DFT results

single gas-phase pair of neutral Ne and Si atoms, lowest electronic state found, relative to the separate atoms by scalar-relativistic CCSD(T) (remark: not checked against measurements) => interaction energy ΔE_int at 0.35 Å 942.4 eV, interaction energy ΔE_int at 0.4 Å 674.0 eV, interaction energy ΔE_int at 0.45 Å 500.7 eV, interaction energy ΔE_int at 0.5 Å 385.7 eV, interaction energy ΔE_int at 0.6 Å 249.9 eV, interaction energy ΔE_int at 0.7 Å 149.1 eV
single gas-phase pair of neutral Ca and Sc atoms, lowest electronic state found, relative to the separate atoms by scalar-relativistic Hartree-Fock (remark: not checked against measurements) => interaction energy ΔE_int at 0.2 Å 8130.7 eV, interaction energy ΔE_int at 0.25 Å 5195.8 eV, interaction energy ΔE_int at 0.3 Å 3420.3 eV, interaction energy ΔE_int at 0.35 Å 2346.5 eV, interaction energy ΔE_int at 0.4 Å 1662.0 eV, interaction energy ΔE_int at 0.45 Å 1208.3 eV
single gas-phase pair of neutral Cs and W atoms, lowest electronic state found, relative to the separate atoms by scalar-relativistic Hartree-Fock (remark: not checked against measurements; lacks spin-orbit coupling, which matters here) => interaction energy ΔE_int at 2 Å 8.541 eV, interaction energy ΔE_int at 2.2 Å 4.695 eV, interaction energy ΔE_int at 2.4 Å 2.745 eV, interaction energy ΔE_int at 2.6 Å 1.659 eV, interaction energy ΔE_int at 2.8 Å 0.997 eV
single gas-phase pair of neutral Ar and Bi atoms, lowest electronic state found, relative to the separate atoms by scalar-relativistic MP2 (remark: not checked against measurements; lacks spin-orbit coupling, which matters here) => interaction energy ΔE_int at 1.6 Å 21.81 eV, interaction energy ΔE_int at 1.8 Å 10.97 eV, interaction energy ΔE_int at 2 Å 5.830 eV, interaction energy ΔE_int at 2.2 Å 3.418 eV, interaction energy ΔE_int at 2.4 Å 2.320 eV, interaction energy ΔE_int at 2.6 Å 1.292 eV
single gas-phase pair of neutral Cl and Ag atoms, lowest electronic state found, relative to the separate atoms by scalar-relativistic MP2 (remark: not checked against measurements) => interaction energy ΔE_int at 0.3 Å 5661.5 eV, interaction energy ΔE_int at 0.35 Å 3906.8 eV, interaction energy ΔE_int at 0.4 Å 2724.2 eV, interaction energy ΔE_int at 0.45 Å 1957.9 eV, interaction energy ΔE_int at 0.5 Å 1446.2 eV, interaction energy ΔE_int at 0.6 Å 840.9 eV
single gas-phase pair of neutral Fe and Ba atoms, lowest electronic state found, relative to the separate atoms by scalar-relativistic CCSD(T) (remark: not checked against measurements; less sure, as one determinant describes the pair poorly) => interaction energy ΔE_int at 2 Å 1.323 eV, interaction energy ΔE_int at 2.2 Å 0.732 eV
single gas-phase pair of neutral Al and La atoms, lowest electronic state found, relative to the separate atoms by scalar-relativistic Hartree-Fock (remark: not checked against measurements) => interaction energy ΔE_int at 0.6 Å 791.1 eV, interaction energy ΔE_int at 0.7 Å 479.2 eV, interaction energy ΔE_int at 0.8 Å 301.3 eV, interaction energy ΔE_int at 0.9 Å 200.7 eV, interaction energy ΔE_int at 1 Å 140.5 eV, interaction energy ΔE_int at 1.1 Å 101.0 eV
single gas-phase pair of neutral La and Ta atoms, lowest electronic state found, relative to the separate atoms by scalar-relativistic CCSD(T) (remark: not checked against measurements; lacks spin-orbit coupling, which matters here) => interaction energy ΔE_int at 1.1 Å 196.0 eV, interaction energy ΔE_int at 1.2 Å 127.0 eV, interaction energy ΔE_int at 1.3 Å 82.10 eV, interaction energy ΔE_int at 1.4 Å 52.88 eV, interaction energy ΔE_int at 1.5 Å 33.13 eV, interaction energy ΔE_int at 1.6 Å 20.01 eV
single gas-phase pair of neutral Ca and Pb atoms, lowest electronic state found, relative to the separate atoms by scalar-relativistic CCSD(T) (remark: not checked against measurements; lacks spin-orbit coupling, which matters here) => interaction energy ΔE_int at 1 Å 194.7 eV, interaction energy ΔE_int at 1.1 Å 131.9 eV, interaction energy ΔE_int at 1.2 Å 90.84 eV, interaction energy ΔE_int at 1.3 Å 63.08 eV, interaction energy ΔE_int at 1.4 Å 44.00 eV, interaction energy ΔE_int at 1.5 Å 30.82 eV
single gas-phase pair of neutral Si and Se atoms, lowest electronic state found, relative to the separate atoms by scalar-relativistic LDA (remark: not checked against measurements) => interaction energy ΔE_int at 1.1 Å 51.39 eV, interaction energy ΔE_int at 1.2 Å 32.20 eV, interaction energy ΔE_int at 1.3 Å 18.67 eV, interaction energy ΔE_int at 1.4 Å 9.285 eV, interaction energy ΔE_int at 1.5 Å 2.937 eV, interaction energy ΔE_int at 1.6 Å -1.229 eV
single gas-phase pair of neutral He and In atoms, lowest electronic state found, relative to the separate atoms by scalar-relativistic LDA (remark: not checked against measurements) => interaction energy ΔE_int at 0.07 Å 11399.9 eV, interaction energy ΔE_int at 0.1 Å 6610.1 eV, interaction energy ΔE_int at 0.125 Å 4560.9 eV, interaction energy ΔE_int at 0.15 Å 3317.2 eV, interaction energy ΔE_int at 0.2 Å 1968.5 eV, interaction energy ΔE_int at 0.25 Å 1278.0 eV
an isolated pair of neutral Mg and Hf atoms, lowest electronic state found, relative to the separate atoms by scalar-relativistic MP2 (remark: not checked against measurements) => interaction energy ΔE_int at 0.25 Å 8229.4 eV, interaction energy ΔE_int at 0.3 Å 5231.4 eV, interaction energy ΔE_int at 0.35 Å 3468.0 eV, interaction energy ΔE_int at 0.4 Å 2399.0 eV, interaction energy ΔE_int at 0.45 Å 1712.3 eV, interaction energy ΔE_int at 0.5 Å 1243.9 eV